- RbCl3 (#140): G0W0 with spin-orbit coupling computed band gap 5.08 eV
- GaTeCl (#58): DD-r2SCANH with spin-orbit coupling computed band gap 3.32 eV
- La2Ir3Al9 (Cmcm): r2SCAN meta-GGA computed band gap 0.00 eV
- AlIBr4 (#15): rev-vdW-DF2 computed band gap 1.32 eV
- SrCaCdAs2 (#36): HSE06 hybrid DFT computed band gap 1.35 eV
- SnI2Cl6 (P-1): r2SCAN+rVV10 computed band gap 1.58 eV
- CaPd2H2 (#44): r2SCAN meta-GGA computed band gap 0.00 eV
- RuPdBe2 (Fm-3m): r2SCAN meta-GGA computed band gap 0.00 eV
- K2GeAs2O6 (R-3m): HSE06 hybrid DFT computed band gap 3.85 eV
- RbMoO3Cl (#8): HSE06 hybrid DFT computed band gap 3.70 eV
- Li3Pt2Bi2 (Pmn21): r2SCAN+rVV10 computed band gap 0.00 eV
- chalcopyrite copper indium sulfide: HSE06 hybrid DFT computed band gap 1.20 eV; vs measured: band gap 1.5 eV (chalcopyrite, 298 K)
- CaAgI (#164): r2SCAN+rVV10 computed band gap 0.00 eV
- Mg2BiI (#164): r2SCAN+rVV10 computed band gap 1.17 eV
- wurtzite magnesium sulphide (#186): HSE06 hybrid DFT computed band gap 4.58 eV
- Si3As2PCl3 (P31m): HSE06 hybrid DFT computed band gap 2.85 eV
- Rb3AgPdO4 (#63): HSE06 hybrid DFT computed band gap 2.08 eV
- alpha-SrCN2 (Pnma): HSE06 hybrid DFT computed band gap 4.84 eV
- ordered HgTe0.75Se0.25 (#215): HSE06 hybrid DFT computed band gap 0.00 eV
- PNF2 (Cmc21): HSE06 hybrid DFT computed band gap 7.62 eV
- RbVB2O6 (#14): r2SCAN meta-GGA computed band gap 3.71 eV
- Cs2LiVCl6 (#225): r2SCAN+rVV10 computed band gap 0.80 eV
- Mg2Pd2Sn (#166): DFT (PBEsol) computed band gap 0.00 eV
- NaZnScTe3 (#63): HSE06 hybrid DFT computed band gap 1.65 eV